Formula & Symmetry & Theory & Result \\
\hline
Sn & I41/amd & r2SCAN & unscreened Drude ħω_p 9.18 eV; unscreened plasma energy (minimum over polarisation directions) 8.98 eV; energy of the lowest plasmon mode 13.46 eV; localized surface plasmon resonance quality factor −ε$_{1}$/ε$_{2}$ at 633 nm 1.8; absorptance averaged over the solar spectrum in the opaque limit 13 %; light transmittance τ$_{v}$ of a 10 nm layer 13 % \\
Sr$_{2}$Ag$_{3}$GaGe$_{4}$ & P-4m2, #115 & r2SCAN & unscreened Drude ħω_p 4.37 eV; unscreened plasma energy (minimum over polarisation directions) 2.06 eV; energy of the lowest plasmon mode 12.96 eV; absorptance averaged over the solar spectrum in the opaque limit 43 %; light transmittance τ$_{v}$ of a 10 nm layer 26 %; width of the photon-energy range with hyperbolic dispersion 0.00 eV \\
PdAgSb$_{4}$ & P2$_{1}$/c, #14 & r2SCAN & unscreened Drude ħω_p 4.10 eV; unscreened plasma energy (minimum over polarisation directions) 4.01 eV; energy of the lowest plasmon mode 15.33 eV; localized surface plasmon resonance quality factor −ε$_{1}$/ε$_{2}$ at 633 nm 0.20; absorptance averaged over the solar spectrum in the opaque limit 35 %; light transmittance τ$_{v}$ of a 10 nm layer 15 % \\
ordered Pd$_{3}$In$_{0.75}$Al$_{0.25}$ & P4/mmm, #123 & r2SCAN & unscreened Drude ħω_p 4.96 eV; unscreened plasma energy (minimum over polarisation directions) 4.74 eV; localized surface plasmon resonance quality factor −ε$_{1}$/ε$_{2}$ at 633 nm 0.31; absorptance averaged over the solar spectrum in the opaque limit 36 %; light transmittance τ$_{v}$ of a 10 nm layer 19 %; width of the photon-energy range with hyperbolic dispersion 0.00 eV \\
Y$_{3}$Mg$_{3}$RhPt$_{2}$ & P-62m, #189 & r2SCAN & unscreened Drude ħω_p 3.10 eV; unscreened plasma energy (minimum over polarisation directions) 2.65 eV; energy of the lowest plasmon mode 11.65 eV; localized surface plasmon resonance quality factor −ε$_{1}$/ε$_{2}$ at 633 nm 0.48; absorptance averaged over the solar spectrum in the opaque limit 39 %; light transmittance τ$_{v}$ of a 10 nm layer 35 % \\
Ti3Ge & Pmmn & r2SCAN & unscreened Drude ħω_p 2.43 eV; unscreened plasma energy (minimum over polarisation directions) 2.18 eV; energy of the lowest plasmon mode 18.17 eV; absorptance averaged over the solar spectrum in the opaque limit 43 %; light transmittance τ$_{v}$ of a 10 nm layer 21 %; width of the photon-energy range with hyperbolic dispersion 0.00 eV \\
Ba$_{3}$Sr$_{2}$In$_{4}$ & P-3m1, #164 & r2SCAN & unscreened Drude ħω_p 2.65 eV; unscreened plasma energy (minimum over polarisation directions) 2.43 eV; energy of the lowest plasmon mode 9.29 eV; localized surface plasmon resonance quality factor −ε$_{1}$/ε$_{2}$ at 633 nm 0.33; absorptance averaged over the solar spectrum in the opaque limit 41 %; light transmittance τ$_{v}$ of a 10 nm layer 34 % \\
Ca$_{5}$ZnGa$_{4}$ & P4/mmm, #123 & r2SCAN & unscreened Drude ħω_p 5.90 eV; unscreened plasma energy (minimum over polarisation directions) 5.34 eV; energy of the lowest plasmon mode 11.42 eV; localized surface plasmon resonance quality factor −ε$_{1}$/ε$_{2}$ at 633 nm 1.0; absorptance averaged over the solar spectrum in the opaque limit 30 %; light transmittance τ$_{v}$ of a 10 nm layer 40 % \\